DFT results

Within DFT-HSE06, LiCd$_{2}$GaS$_{4}$ (I$\bar{4}$) (+4.5% isotropic strain within the (001) plane) is found to have a CBM effective mass of 0.22 mₑ. stillwellite-type calcium borophosphate was studied in DFT (LDA), where its CBM effective mass equals 0.54 mₑ. Within r2SCAN+rVV10, C$_{10}$H$_{14}$O$_{4}$Pt (P$\bar{1}$) (at a pressure of 6 GPa) is found to have a CBM effective mass of 1.85 mₑ. Within DFT (LDA), GeH$_{3}$BCl$_{5}$PSi (P2$_{1}$/m) (at a pressure of 1 GPa) is found to have a CBM effective mass of 1.44 mₑ. Within r2SCAN+D3(BJ)-ATM, Cu2InGaO4 (P-6m2) is found to have a CBM effective mass of 0.53 mₑ. Within MGGAC, Li3AcAs2 (P-3m1) is found to have a CBM effective mass of 0.37 mₑ. LiVTe$_{2}$ (P6$_{3}$/mmc) was studied in DFT-PBEsol (remark: doubtful), where its CBM effective mass equals 0.75 mₑ. Cs$_{2}$GeClBr$_{3}$ (Immm) (-2% isotropic strain within the (001) plane) was studied in DFT-PBEsol, where its CBM effective mass equals 0.15 mₑ. cesium tetrabromomanganate (I4/mmm) was studied in DFT-PBEsol (remark: not the ground state; doubtful), where its CBM effective mass equals 1.14 mₑ. Within vdW-DF, Na$_{2}$ZnSiSe$_{4}$ (I$\bar{4}$) (at a pressure of 6 GPa) is found to have a CBM effective mass of 0.23 mₑ. Within TM, In$_{2}$GeS$_{5}$ (P1) is found to have a CBM effective mass of 0.31 mₑ. zirconium trisulphide (P2$_{1}$/m) (-1.5% [001] uniaxial strain) was studied in SCAN+rVV10, where its CBM effective mass equals 0.76 mₑ. Within DFT-HSE06, Rb$_{3}$AlF$_{6}$ (I4/mmm) (keeping the Cs$_{3}$AlF$_{6}$ lattice) is found to have a CBM effective mass of 0.55 mₑ. InAsSSe2 (P3m1, no. 156) was studied in optB88-vdW, where its CBM effective mass equals 0.21 mₑ. Within DFT-HSE06, InB3N4 (Amm2) (+1.5% biaxial strain in the (010) plane, other dimensions held) (remark: doubtful: two programs disagree under PBEsol) is found to have a CBM effective mass of 0.83 mₑ. Within DFT-HSE06, LuAgMo$_{2}$O$_{8}$ (P$\bar{3}$m1) (at a pressure of 10 GPa) is found to have a CBM effective mass of 1.65 mₑ. Within LDA+U, MgZn$_{3}$Se$_{4}$ (P3m1) is found to have a CBM effective mass of 0.11 mₑ. Within DFT-r2SCAN, MgCdZn$_{2}$S$_{4}$ (R3m) (+0.75% isotropic strain within the (0001) plane) is found to have a CBM effective mass of 0.20 mₑ. HgPbTe$_{2}$ (P6$_{3}$mc) was studied in WC, where its CBM effective mass equals 0.11 mₑ. Within r2SCAN+D3(BJ)-ATM, C$_{20}$H$_{8}$Se$_{2}$ (P2$_{1}$/c) is found to have a CBM effective mass of 5.59 mₑ. LaFCl$_{2}$ (R3m) (at a pressure of 2 GPa) was studied in HSE06+D3, where its CBM effective mass equals 1.03 mₑ. LiHg$_{2}$InSe$_{2}$S$_{2}$ (P$\bar{4}$) was studied in mBEEF, where its CBM effective mass equals 0.16 mₑ. B$_{5}$P$_{2}$AsSb$_{2}$ (Imm2) was studied in vdW-DF, where its CBM effective mass equals 0.41 mₑ. Within DFT-r2SCAN, Cd$_{5}$SnS$_{5}$Se (Cm) (keeping the Cd$_{5}$ZnS$_{5}$Se lattice) is found to have a CBM effective mass of 0.44 mₑ. Within EV93, Na$_{3}$Mn$_{2}$BiO$_{6}$ (C2) (+1.5% isotropic strain within the (001) plane) is found to have a CBM effective mass of 1.78 mₑ. Within TPSS, BAlN$_{2}$ (Pca2$_{1}$) (-1.5% isotropic strain within the (001) plane) is found to have a CBM effective mass of 0.52 mₑ. Within DFT-PBEsol, NaLiBeGeSe$_{4}$ (I$\bar{4}$) (+0.5% [001] uniaxial strain) is found to have a CBM effective mass of 0.65 mₑ. Within DFT-r2SCAN, ZnInPS (R3m) is found to have a CBM effective mass of 0.15 mₑ. Within DFT-PBEsol, β-magnesium molybdate (+1.5% [100] uniaxial strain) is found to have a CBM effective mass of 3.14 mₑ. Cu$_{2}$HgTiS$_{4}$ (I$\bar{4}$2m) (+0.75% [100] uniaxial strain) was studied in DFT-PBEsol, where its CBM effective mass equals 0.64 mₑ. SrCa$_{2}$PbTe$_{4}$ (P2/m) was studied in DFT-r2SCAN (remark: doubtful), where its CBM effective mass equals 0.40 mₑ. Within WC, CsAu (Pm-3m) (at 8 GPa) (remark: doubtful) is found to have a CBM effective mass of 0.07 mₑ.